formula, space group, system, theory, result
ZrAu(111), "P4/nmm, #129", -, DFT (LDA), surface energy γ 1.91 J/m^2
RbKLa2S4(102), "Pnma, #62", -, r2SCAN+rVV10, surface energy γ 0.60 J/m^2
GeV2O7, "P-421m, #113", -, DFT-r2SCAN, cell volume per atom 14.6 Å3/atom
Ag24BiO4(PO4)7, "I23, #197", -, r2SCANh, calculated band gap 0.80 eV
Ba2(BO3)I, "P-3m1, #164", -, r2SCAN+rVV10, cell volume per atom 22.2 Å3/atom
BeAl2SnN4, Pmn21, (110) surface, DFT-r2SCAN, surface energy γ 2.00 J/m^2
pseudobrookite Sc2TiO5, -, -, DFT-HSE06, high-frequency relative permittivity 4.06; frequency of the softest optical mode at the Brillouin-zone center 103 cm⁻¹; highest Γ-point phonon frequency including LO–TO splitting 878 cm⁻¹
Sc3Hf2N5, I4/mmm, -, r2SCAN+rVV10, magnetization M 0.00 Bohr magnetons per atom
La4Ni3Ir, "Pm, #6", -, DFT-r2SCAN, density 8.27 g/cm^3; E_hull (compound itself excluded from the hull) 28 meV per atom; E_coh 5.00 eV/atom; density of states at the Fermi level 0.71 per eV per atom
Ca4Mg3Zn8Os(CO3)16, R-3, -, HSEsol, magnetization M 0.00 Bohr magnetons per atom
Fe2Al2Ge(110), "C2/m, #12", -, DFT-r2SCAN, work function 4.48 eV
Mg4Rh6GaP6, Im-3m, -, DFT-PBEsol, cell volume per atom 14.7 Å3/atom